## Hf2TaSe3Te3 [Cm], sheet, 1 layer
r2SCAN+D3(BJ) results
formation energy per atom: -0.9 eV/atom

## Ga2 Mn2 Se5 [P-3m1]
SevenNet-0 (machine-learned potential) results
remark: not the ground state; doubtful: it includes the strain energy of another functional's geometry
formation energy per atom: -0.5 eV/atom

## In1 Ni8 Sc3 [P3m1]
MACE-MPA-0 (machine-learned potential) results
formation energy per atom: -0.4 eV/atom

## N3 Sc2 Y1 [P4/nmm]
HSE06 hybrid DFT results
formation energy per atom: -2.0 eV/atom

## In2 La3 Zn1 [P4/mmm]
DFT (PBEsol) results
formation energy per atom: -0.4 eV/atom

## As2 Fe1 Hf6 [P-62m]
r2SCAN meta-GGA results
formation energy per atom: -0.6 eV/atom

## Au8 In1 [I4/mmm]
DFT-LDA results
remark: doubtful: it includes the strain energy of another functional's geometry
formation energy per atom: 0.0 eV/atom

## AgAl3In2Se8 [P-4]
DFT (PBEsol) results
formation energy per atom: -0.6 eV/atom